* Ca3ZnO4 (P4/mmm, #123), (2 1 0) face, outermost layer Ca2O2, subsurface CaZnO2, from the bulk band edges: DFT-HSE06 ionization energy 4.17 eV